Simulation summary

crystal; symmetry; method; remark; energy of mixing from AuSb and AuIn in the P21/m structure [meV/atom]
Au4In3Sb; Cm; DFT (PBEsol); doubtful: the cell and its end members may not have kept one structure; 10.87